First-principles data

A neutral P vacancy (site 4 of 5) in Ta2Nb4AsP5 (Cm) (36-atom cell, from the pure elements) was studied in GGA-PBEsol (remark: doubtful: it includes the strain energy of another functional's geometry), where its formation energy equals 4.5 eV. A neutral native antimony interstitial (Sb_i) in B1 LaSb (in the lanthanum-rich limit, using a cell of 32 atoms) was studied in r²SCAN, where its formation energy equals 6.2 eV. Within PET-OMat-S (machine-learned potential), a neutral copper antisite on the titanium site (Cu_Ti) (next to 8 Al and 4 Ti) in Ti2CuAl (P4/mmm, No. 123) (32-site supercell, all Δμ = 0 relative to the elemental phases) is found to have a formation energy of 0.7 eV. The neutral carbon vacancy (V_C) (site 1 of 2) in Pb4C3Ge (P-4m2, No. 115) (32-site supercell, all Δμ = 0 relative to the elemental phases) was studied in r²SCAN, where its formation energy equals -2.9 eV.